Relaxed structures from a DFT study of gaseous V(NtBu)Cl3; name: (tert-butylimido)trichlorovanadium

They can include metastable forms and fragments. An ion may have rearranged or come apart. Learned potentials proposed many of the starting structures.

The neutral form of V(NtBu)Cl3 (4 C, 3 Cl, 9 H, 1 N and 1 V atoms, singlet), relaxed in ωB97X-D3(BJ):
18
pbc="F F F"
V 1.792 1.635 -0.718
C 0.244 -1.724 0.003
C -0.346 -0.315 0.137
C -1.547 -0.114 -0.795
C -0.698 0.013 1.592
N 0.68 0.62 -0.278
H -0.509 -2.469 0.306
H 1.13 -1.837 0.645
H 0.54 -1.925 -1.037
H -1.266 -0.312 -1.839
H -1.924 0.916 -0.725
H -2.354 -0.806 -0.509
H -1.078 1.042 1.677
H -1.474 -0.68 1.949
H 0.187 -0.085 2.238
Cl 2.245 2.802 1.032
Cl 0.925 2.805 -2.304
Cl 3.454 0.435 -1.375

The cation of V(NtBu)Cl3 (4 C, 3 Cl, 9 H, 1 N and 1 V atoms, charge +1, doublet), relaxed in ωB97X-D3(BJ):
18
pbc="F F F"
V 1.806 1.683 -0.772
C 0.164 -1.802 -0.084
C -0.279 -0.353 0.182
C -1.509 0.018 -0.753
C -0.632 -0.066 1.652
N 0.692 0.538 -0.261
H -0.656 -2.477 0.199
H 1.046 -2.045 0.527
H 0.404 -1.957 -1.145
H -1.258 -0.149 -1.809
H -1.823 1.057 -0.59
H -2.312 -0.668 -0.445
H -0.922 0.984 1.795
H -1.473 -0.711 1.944
H 0.228 -0.296 2.299
Cl 1.812 3.206 0.664
Cl 1.072 2.335 -2.602
Cl 3.641 0.701 -0.802

The anion of V(NtBu)Cl3 (4 C, 3 Cl, 9 H, 1 N and 1 V atoms, charge -1, doublet), relaxed in ωB97X-D3(BJ):
18
pbc="F F F"
V -2.413 0.548 0.434
C 0.75 -0.923 -1.497
C 0.424 -0.207 -0.178
C 1.052 1.194 -0.154
C 0.911 -1.033 1.022
N -1.007 -0.067 -0.07
H 0.38 -0.333 -2.351
H 0.263 -1.91 -1.526
H 1.839 -1.06 -1.607
H 0.8 1.7 0.79
H 2.15 1.134 -0.252
H 0.649 1.804 -0.977
H 0.459 -2.037 1.002
H 0.608 -0.542 1.959
H 2.01 -1.137 1.004
Cl -2.016 1.004 2.632
Cl -4.241 -0.786 0.185
Cl -2.619 2.651 -0.417

The neutral form of V(NtBu)Cl2 (4 C, 2 Cl, 9 H, 1 N and 1 V atoms, doublet), relaxed in ωB97X-D3(BJ):
17
pbc="F F F"
V -2.397 0.529 1.153
C 0.282 -1.528 -0.608
C 0.293 -0.066 -0.147
C 1.375 0.168 0.916
C 0.471 0.891 -1.332
N -0.989 0.218 0.468
H -0.517 -1.695 -1.347
H 0.111 -2.202 0.245
H 1.247 -1.784 -1.073
H 1.355 1.21 1.267
H 2.369 -0.038 0.488
H 1.221 -0.498 1.779
H -0.326 0.74 -2.075
H 1.442 0.711 -1.82
H 0.435 1.937 -0.993
Cl -3.334 -1.205 2.103
Cl -3.038 2.613 0.977

The cation of V(NtBu)Cl2 (4 C, 2 Cl, 9 H, 1 N and 1 V atoms, charge +1, singlet), relaxed in ωB97X-D3(BJ):
17
pbc="F F F"
V -2.455 0.823 0.813
C 0.336 -1.493 0.243
C 0.226 -0.043 -0.243
C 1.223 0.888 0.456
C 0.308 0.062 -1.773
N -1.112 0.42 0.126
H -0.423 -2.132 -0.229
H 0.231 -1.555 1.337
H 1.331 -1.876 -0.03
H 1.095 1.93 0.129
H 2.242 0.566 0.195
H 1.115 0.837 1.55
H -0.443 -0.578 -2.259
H 1.306 -0.28 -2.087
H 0.179 1.101 -2.111
Cl -3.212 -0.943 1.648
Cl -1.947 2.273 2.236

The anion of V(NtBu)Cl2 (4 C, 2 Cl, 9 H, 1 N and 1 V atoms, charge -1, triplet), relaxed in ωB97X-D3(BJ):
17
pbc="F F F"
V -2.39 -0.255 1.332
C 0.669 -1.313 -0.823
C 0.301 0.032 -0.171
C 1.396 0.437 0.832
C 0.169 1.113 -1.259
N -0.948 -0.102 0.519
H -0.122 -1.616 -1.527
H 0.752 -2.094 -0.05
H 1.628 -1.251 -1.369
H 1.127 1.391 1.315
H 2.378 0.551 0.339
H 1.48 -0.325 1.623
H -0.628 0.835 -1.967
H 1.113 1.245 -1.817
H -0.108 2.075 -0.798
Cl -2.481 0.048 3.62
Cl -4.337 -0.772 0.203
